{"formula": "BaSr₂Ca₄", "sg": "P3m1", "xc": "r²SCAN", "net magnetization [μB per atom]": 0.00}